* hydroxylated anatase TiO2(001) surface (4.7 terminal OH/nm²), O atom (in ClMoO2; bonded to Mo; accepting an H bond from O) of the adsorbed product of the step O-H* + MoO2Cl2 → O-MoO2Cl* + HCl, coverage 0.78 × 10¹⁴ cm⁻²: HSE06 ΔSCF on r2SCAN+rVV10 geometries (remark: its lab check passed, but had no case like this; the real surface's full reconstruction is left out; the product may have lower forms) core-level O 1s binding-energy shift (relative to the substrate's own line) 1.12 eV
* sinoite (Si2N2O), Co on the Si site, charge -2, spin 3/2, about C1 symmetry, nucleus: Si with 1 O at 1.64 Å and 3 N at 1.64 to 1.74 Å, 2.98 Å from the atom with the most spin: PBEsol on HSE06 geometries net spin on the atom (in its Voronoi cell) 0.009 electrons